First-principles data

Calculations on the reaction Ru(PhEt)(chd)* → Ru(chd)* + PhEt* on Ru(0001) precovered with 5.0 O per nm² (1.59 nm² cell, PhEt: ethylbenzene, chd: 1,3-cyclohexadiene) with optB88-vdW//rev-vdW-DF2 (remark: the same calculation in rev-vdW-DF2 missed its lab check on clean surfaces' barriers; the clean surface's value is doubtful; DFT didn't follow the whole path; the saddle is mainly another motion than the bond's breaking) yield a ΔE_TS relative to the clean surface (gas-phase reference for both) of -0.19 eV.
With rev-vdW-DF2, we obtain for the splitting of surface-bound H2O into surface-bound OH and H on the Al/Ni-terminated (110) face of NiAl already carrying 10.7 adsorbed oxygen atoms per square nanometer (slab cell with a surface area of 0.94 nm²) (remark: this method missed its lab check on clean surfaces' barriers; the barrier may be too high, as the path starts above the reactants' lowest state; the surface itself rearranges) a ΔE_TS relative to the clean surface (gas-phase reference for both) of -0.10 eV.
With r²SCAN+rVV10//rev-vdW-DF2, we obtain for the reaction Mo(PhEt)2* + O* → Mo(cyclo[C(CHCH3)CHCHCHCHCH])(PhEt)* + OH* on Mo(110) precovered with 9.1 O per nm² (1.75 nm² cell, PhEt: ethylbenzene) (remark: the same calculation in rev-vdW-DF2 missed its lab check on clean surfaces' barriers; it binds differently on the clean surface; the clean surface's cell may differ in width) a ΔE_TS relative to the clean surface (gas-phase reference for both) of 1.80 eV.
Calculations on the reaction Mo(N(CH3)2)4* → Mo(CH3NCH2)(N(CH3)2)3* + H* on Si-terminated tetragonal MoSi2(112) precovered with 15.7 Si per nm² (1.65 nm² cell) with rev-vdW-DF2 (remark: this method missed its lab check on clean surfaces' barriers; the barrier may be too high, as the path starts above the reactants' lowest state; the layer rearranges into a lower form than its reference; the search may have missed a lower arrangement of the layer; the layer is metastable; the clean surface's value is doubtful; it binds differently on the clean surface) yield a ΔE_TS relative to the clean surface (gas-phase reference for both) of -1.11 eV.
Calculations on the surface reaction Ir(C2H4)(ads) → Ir(ads) + C2H4(ads) on Ir(111) (I precoverage 3.9 nm⁻²) (slab cell with a surface area of 1.03 nm²) with r²SCAN+rVV10//rev-vdW-DF2 (remark: the same calculation in rev-vdW-DF2 missed its lab check on clean surfaces' barriers; the clean surface was searched harder than the layer; DFT didn't follow the whole path) yield a ΔE_TS relative to the clean surface (gas-phase reference for both) of 0.29 eV.
Calculations on the reaction H2* → 2 H* on Rh(111) precovered with 7.9 O per nm² (1.01 nm² cell) with r²SCAN+rVV10//rev-vdW-DF2 (remark: the same calculation in rev-vdW-DF2 missed its lab check on clean surfaces' barriers; the layer rearranges into a higher form than its reference, and a lower one may exist; the search may have missed a lower arrangement of the layer; getting through the layer probably has a higher barrier; the slab's lower magnetic state isn't used; it binds differently on the clean surface) yield a ΔE_TS relative to the clean surface (gas-phase reference for both) of 0.59 eV.
Calculations on the reaction Ni(CH2CHCH2)(Cp)* → Ni(CH2CHCH2)* + (Cp)* on Ni/Si-terminated NiSi(111) precovered with 13.0 Si per nm² (slab cell with a surface area of 1.16 nm²) with rev-vdW-DF2 (remark: this method missed its lab check on clean surfaces' barriers; the clean surface was searched harder than the layer; DFT didn't follow the whole path; it binds differently on the clean surface; the clean surface's value is doubtful) yield a ΔE_TS relative to the clean surface (gas-phase reference for both) of 1.68 eV.